Calculated properties

r2SCAN+rVV10 predicts that the ligand transfer O* + SOCl2 → O-SOCl* + Cl*, which hands Cl to a top Ti atom (originally bonded to 5 O) on clean TiO2(110) (rutile) (1.15 nm² surface cell) (remark: sensitive to the slab's thickness) has a product-state length of the new Cl-Ti bond of 2.23 angstrom and a product-state length of the new S-O bond of 1.55 angstrom.